{"compound": "Ag₂HgPbS₂Se₂", "space_group": "Fmm2", "method": "r2SCAN+rVV10", "enthalpy of formation [eV atom⁻¹]": -0.19}
{"compound": "CaCuAgIn", "space_group": "F-43m", "method": "r2SCAN+SOC", "enthalpy of formation [eV atom⁻¹]": -0.21}
{"compound": "LaPtTe", "space_group": "P6̄m2", "method": "PET-OMat-S (machine-learned potential)", "enthalpy of formation [eV atom⁻¹]": -1.16}
{"compound": "VMo₃Cu₄Al₄", "space_group": "I4mm", "method": "GGA-PBEsol", "enthalpy of formation [eV atom⁻¹]": -0.18}
{"compound": "SrAuZn", "space_group": "Imma", "method": "optB86b-vdW", "enthalpy of formation [eV atom⁻¹]": -0.47}
{"compound": "Ga3Al2N5", "space_group": "I-4m2", "method": "HSE", "enthalpy of formation [eV atom⁻¹]": -0.92}
{"compound": "Ag₂ZnPbSe₄", "space_group": "I4̄", "method": "GGA-PBEsol", "enthalpy of formation [eV atom⁻¹]": -0.23}
{"compound": "K₂InGaS₄", "space_group": "I4̄", "method": "r²SCAN", "enthalpy of formation [eV atom⁻¹]": -1.18}
{"compound": "Ca2La4Sn2ON", "space_group": "I4/mmm", "method": "MS0", "enthalpy of formation [eV atom⁻¹]": -1.33}
{"compound": "Mo₃Al₂Si₄", "space_group": "C2", "method": "TM", "remark": "doubtful: it includes the strain energy of another functional's geometry", "enthalpy of formation [eV atom⁻¹]": -0.57}
{"compound": "NaAgSe", "space_group": "F4̄3m", "method": "HSE", "enthalpy of formation [eV atom⁻¹]": -0.70}
{"compound": "Sr2AuAl", "space_group": "R3m", "method": "HSE", "enthalpy of formation [eV atom⁻¹]": -0.47}
{"compound": "Mn₂ZnGaGe₂", "space_group": "Cmcm", "method": "HSE", "remark": "doubtful", "enthalpy of formation [eV atom⁻¹]": -0.05}
{"compound": "Nb₂Ru₂CN", "space_group": "Imm2", "method": "GGA-PBEsol", "enthalpy of formation [eV atom⁻¹]": -0.24}
{"compound": "RbNaAg₂Te₂", "space_group": "P3̄m1", "method": "optB88-vdW", "enthalpy of formation [eV atom⁻¹]": -0.65}
{"compound": "AlTiZnGa", "space_group": "Pmmm", "method": "GGA-PBEsol", "enthalpy of formation [eV atom⁻¹]": -0.43}
{"compound": "MoRuCu", "space_group": "I4mm", "method": "GGA-PBEsol", "enthalpy of formation [eV atom⁻¹]": 0.16}
{"compound": "scandium sesquiselenide", "space_group": "C2/m", "method": "LDA", "enthalpy of formation [eV atom⁻¹]": -1.74}
{"compound": "HfMn₂Pt₉", "space_group": "P3̄m1", "method": "PET-OMat-S (machine-learned potential)", "enthalpy of formation [eV atom⁻¹]": -0.61}
{"compound": "Mg₄ZnS₄Te", "space_group": "I4̄", "method": "vdW-DF-cx", "remark": "doubtful: it includes the strain energy of another functional's geometry", "enthalpy of formation [eV atom⁻¹]": -1.23}
{"compound": "Y₂NiZnSi₂", "space_group": "Pmm2", "method": "OFR2", "remark": "doubtful: it includes the strain energy of another functional's geometry", "enthalpy of formation [eV atom⁻¹]": -0.77}
{"compound": "ScSnO2", "space_group": "R-3m", "method": "r²SCAN", "enthalpy of formation [eV atom⁻¹]": -2.65}
{"compound": "ZnPbSb₂", "space_group": "I4̄2d", "method": "N12", "enthalpy of formation [eV atom⁻¹]": 0.12}
{"compound": "TaNbN2", "space_group": "P-6", "method": "MS0", "enthalpy of formation [eV atom⁻¹]": -1.17}
{"compound": "VNiC", "space_group": "P6̄2m", "method": "r2SCAN+rVV10", "enthalpy of formation [eV atom⁻¹]": -0.16}
{"compound": "TaVSn", "space_group": "Imma", "method": "LAK", "enthalpy of formation [eV atom⁻¹]": 0.17}
{"compound": "HfGeO4", "space_group": "Cmmm", "method": "GGA-PBEsol", "enthalpy of formation [eV atom⁻¹]": -2.62}
{"compound": "Ba₂NiCuAs₂", "space_group": "P6̄m2", "method": "optB86b-vdW", "remark": "doubtful: it includes the strain energy of another functional's geometry", "enthalpy of formation [eV atom⁻¹]": -0.79}
{"compound": "BaAuSi₃", "space_group": "I4mm", "method": "GGA-PBEsol", "enthalpy of formation [eV atom⁻¹]": -0.47}
{"compound": "Ba2P", "space_group": "Fm-3m", "method": "TM", "enthalpy of formation [eV atom⁻¹]": -0.88}
{"compound": "NiAuSn₂", "space_group": "P3̄m1", "method": "HSE", "enthalpy of formation [eV atom⁻¹]": -0.23}
{"compound": "Zn₂OS", "space_group": "I4̄2d", "method": "r²SCAN", "enthalpy of formation [eV atom⁻¹]": -1.25}